Calculated properties

- Ru2VZr (P4/mmm): AM05 density of states within about 0.4 eV of the Fermi level 1.246 states/eV per atom, spin polarisation near the Fermi level 32.81 %, largest spin moment on one atom 0.649 μB